DFT results

When a bilayer of α-In2Se3 (fourfold side down) on α-In2Se3 (fourfold side up) in AcBbA AcCbA stacking (atomic planes listed from the bottom, A/B/C for anions and a/b/c for cations) is calculated with HSE06-D3(BJ) on r2SCAN+rVV10 geometries (remark: not checked against measurements; sensitive to the layer spacing, which this method didn't relax), the energy relative to AcBbA BaAcB stacking is 137.73 meV per unit cell.